DFT results

Calculations on LiBa2Cu3Sb4 (P-4m2) with DFT-r2SCAN yield a mean Bader charge (Li) of 0.85 e, a mean Bader charge (Ba) of 1.28 e, a mean Bader charge (Cu) of -0.11 e and a mean Bader charge (Sb) of -0.77 e.

With r2SCAN with spin–orbit coupling, we obtain for CdGa2Se3S (P1) a valence split off energy of 0.32 eV, a valence spin splitting of 0.00 meV, a valence spin splitting coefficient α of 0.06 eV Å, a conduction spin splitting of 0.00 meV and a conduction spin splitting coefficient α of 0.11 eV Å.

With DFT-r2SCAN, we obtain for ScRu2Sb (Fm-3m) an interband ε2 (3 eV) of 23 and an interband ε2 (5 eV) of 14.

Calculations on La2MgZn4Al3 (P-4m2) with DFT-r2SCAN yield a volume of 20.6 Å³ per atom.